First-principles data

With optB88-vdW, we obtain for a neutral Ru-on-Ir antisite (14-fold site) in RuIr2NiAl4 [P4mm] (32-atom cell) a density of states within about 0.4 eV of the Fermi level of 0.262 states/eV per atom.
With BLYP, we obtain for a substitutional Hf impurity at the Ti site in hexagonal TiCoSi [P-62m, no. 189] (1 in 9) (remark: doubtful: the average over energy may be far from the value at the Fermi level itself, and can even change the other way) a density of states within about 0.4 eV of the Fermi level of 0.706 states/eV per atom.
With DFT-PBEsol, we obtain for Pd3NiSiGe3 [Pm] a density of states within about 0.4 eV of the Fermi level of 0.304 states/eV per atom and an energy of mixing from Pd3NiGe4 and Pd3NiSi4 in the Pm structure of 3.028 meV/atom.
With DFT-PBEsol, we obtain for a neutral Ag-on-Mg antisite in MgAg5Zn [P4/mmm] (28-atom cell) a density of states within about 0.4 eV of the Fermi level of 0.305 states/eV per atom.
Calculations on ScCu4ZnAl2 [P4/mmm] with LDA (VWN) yield a density of states within about 0.4 eV of the Fermi level of 0.391 states/eV per atom.
Calculations on a neutral Te vacancy (next to 3 Co and 2 Nb) in NbCo2Te3 [P21/m] (24-atom cell) with DFT (LDA) yield a density of states within about 0.4 eV of the Fermi level of 0.945 states/eV per atom, a spin polarisation near the Fermi level of -35.32 %, a net spin moment of the cell of 8.034 μB and a largest spin moment on one atom of 1.224 μB.
Calculations on a substitutional Mg impurity at the Ag site (next to 12 Ag) in hexagonal PtAg<sub>3</sub> [P-6m2, no. 187] (16.7% Mg) with r2SCAN+D3(BJ)-ATM+SOC yield a density of states within about 0.4 eV of the Fermi level of 0.349 states/eV per atom.
Calculations on a substitutional Au impurity at the Pd site (11-fold site) in trigonal Pd<sub>2</sub>Ge [P31m, no. 157] (1 in 18) with r2SCAN+D3(BJ)-ATM yield a density of states within about 0.4 eV of the Fermi level of 0.188 states/eV per atom.
With SCAN, we obtain for a substitutional Nb impurity at the W site in tetragonal WVO<sub>4</sub> [P-42<sub>1</sub>m, no. 113] (25% Nb) a density of states within about 0.4 eV of the Fermi level of 0.272 states/eV per atom, a spin polarisation near the Fermi level of 73.46 % and a largest spin moment on one atom of 2.149 μB.
With DFT (LDA), we obtain for a neutral Ag vacancy (site 1 of 3) in Ag5Al [Pmmn] (24-atom cell) a density of states within about 0.4 eV of the Fermi level of 0.310 states/eV per atom.
With DFT-r2SCAN, we obtain for tetragonal La<sub>2</sub>Rh<sub>3</sub>AlSi<sub>4</sub> [P-4m2, no. 115] a density of states within about 0.4 eV of the Fermi level of 0.529 states/eV per atom.
Calculations on O substituting for C (site 1 of 2) in Ti5V2C3 [R-3m] (1 in 12) with HISS (remark: doubtful: the cells may differ in a second way, such as a distortion that only some of them made, so their differences needn't come from the stated change) yield a density of states within about 0.4 eV of the Fermi level of 0.454 states/eV per atom.